DFT results

Task: estimate the DFT (PBE) result for Te [Pm-3m].
Answer: density of states within about 0.4 eV of the Fermi level 0.574 states/eV per atom

Q: What does optB86b-vdW give for a Zn-on-Au substitution in AuAg [R-3m] (25% Zn substitution)?
A: The density of states within about 0.4 eV of the Fermi level is 0.289 states/eV per atom.